compound  case  functional  remark  result
clean tungsten (110) surface  reaction [C2H6N]* + AlMe2(OiPr) → Me* + [C2H6N]AlMe(OiPr) (AlMe2(OiPr) = isopropoxodimethylaluminium) at a full inhibitor layer of bis(dimethylamino)dimethylsilane (bound by SiMe2(NMe2)2 → SiC4H12N* + C2H6N*; 1.3 per nm²), cell footprint 1.48 nm²  rev-vdW-DF2//r2SCAN+rVV10  not checked against measurements; the top may be a constrained point on the way into the layer  saddle-point energy relative to the isolated reactants 0.80 eV
a-HfO₂ slab with 6.7 surface OH per nm²  reaction Ru(tmm)(CO)3 → Ru(tmm)(CO)2* + CO (Ru(tmm)(CO)3 = tricarbonyl(trimethylenemethane)ruthenium) at a full inhibitor layer of 3-hexyne (bound by hexyne + H* → C6H11*; 2.5 per nm²), less one molecule per cell,, cell footprint 1.19 nm²  optB88-vdW//r2SCAN+rVV10  not checked against measurements; one patch of a glass that a learned potential made  saddle-point energy relative to the isolated reactants 0.99 eV; E_TS − E_IS, with the adsorbed state as initial state (IS) 2.00 eV; TS energy on the inhibited surface relative to that on the uninhibited surface, each at its best site 0.42 eV; reaction energy with the products still adsorbed, referenced to the separated reactants 0.86 eV; overall reaction energy, separated reactants to separated products 0.95 eV
amorphous Al2O3 with 7.2 OH per nm²  reaction Mo(CO)6 → Mo(CO)5* + CO at a full inhibitor layer of (dimethylamino)dimethyl(octyl)silane (bound by SiMe2(nOct)(NMe2) + H* → SiC10H23* + C2H7N; 2.7 per nm²), 1.11 nm² cell  rev-vdW-DF2//r2SCAN+rVV10  not checked against measurements; from a constrained structure, not a true saddle; one patch of a glass that a learned potential made; the slab has a lower form  saddle-point energy relative to the isolated reactants 5.86 eV; E_TS − E_IS, with the adsorbed state as initial state (IS) 6.57 eV
a-Si₃N₄ with an areal density of 4.3 per nm² for NH₂ and 4.3 per nm² for NH  reaction N-H* + HfCp(NMe2)3 → N-Hf(C5H5)(NMe2)2* + HNMe2 (HfCp(NMe2)3 = (cyclopentadienyl)tris(dimethylamido)hafnium) at a full inhibitor layer of CF3COOH (bound by CF3COOH + NH2* → C2O2F3* + NH3; 3.4 per nm²), cell footprint 1.16 nm²  optB88-vdW//r2SCAN+rVV10  not checked against measurements; from a constrained structure, not a true saddle; its edge-sharing tetrahedra may be unusually reactive; one patch of a glass that a learned potential made; the slab has a lower form  saddle-point energy relative to the isolated reactants 1.62 eV; E_TS − E_IS, with the adsorbed state as initial state (IS) 2.67 eV; TS energy on the inhibited surface relative to that on the uninhibited surface, each at its best site 2.23 eV
clean molybdenum (110) surface  reaction [C4H4N]* + Mo(CO)6 → [C4H4N]Mo(CO)5* + CO at a full inhibitor layer of pyrrole (bound by pyrrole → C4H4N* + ½ H2; 4.6 per nm²), cell footprint 1.54 nm²  optB88-vdW//r2SCAN+rVV10  not checked against measurements  saddle-point energy relative to the isolated reactants 0.33 eV; E_TS − E_IS, with the adsorbed state as initial state (IS) 1.03 eV; reaction energy with the products still adsorbed, referenced to the separated reactants -0.15 eV; overall reaction energy, separated reactants to separated products -0.12 eV
bare TiN(100)  reaction [C8H10N]* + Ru(EtCp)2 → EtCp* + [C8H10N]Ru(EtCp)* (Ru(EtCp)2 = bis(ethylcyclopentadienyl)ruthenium) at a full inhibitor layer of N,N-dimethylaniline (bound by PhNMe2 → C8H10N* + ½ H2; 2.2 per nm²), 1.78 nm² cell  rev-vdW-DF2//r2SCAN+rVV10  not checked against measurements; from a constrained structure, not a true saddle  saddle-point energy relative to the isolated reactants 6.33 eV
a-SiO₂ slab with 4.1 surface OH per nm²  reaction O-H* + Ru(EtCp)2 → O-Ru(EtCp)* + EtCpH (Ru(EtCp)2 = bis(ethylcyclopentadienyl)ruthenium) at a full inhibitor layer of (diethylamino)trimethylsilane (bound by SiMe3(NEt2) + H* → SiC3H9* + C4H11N; 2.8 per nm²), less one molecule per cell,, cell footprint 1.45 nm²  ωB97M-V//r2SCAN+rVV10  not checked against measurements; one patch of a glass that a learned potential made; the slab has a lower form  saddle-point energy relative to the isolated reactants 1.73 eV; E_TS − E_IS, with the adsorbed state as initial state (IS) 2.67 eV; reaction energy with the products still adsorbed, referenced to the separated reactants 0.88 eV; overall reaction energy, separated reactants to separated products 2.01 eV
bare Cu(111)  reaction HfCl4 → HfCl3* + Cl* at a full inhibitor layer of butyl(dimethylamino)dimethylsilane (bound by SiMe2(nBu)(NMe2) → SiC8H20N* + ½ H2; 1.3 per nm²), less one molecule per cell,, 1.48 nm² cell  rev-vdW-DF2//r2SCAN+rVV10  not checked against measurements  saddle-point energy relative to the isolated reactants -0.94 eV; E_TS − E_IS, with the adsorbed state as initial state (IS) 0.11 eV; TS energy on the inhibited surface relative to that on the uninhibited surface, each at its best site -0.31 eV; reaction energy with the products still adsorbed, referenced to the separated reactants -1.00 eV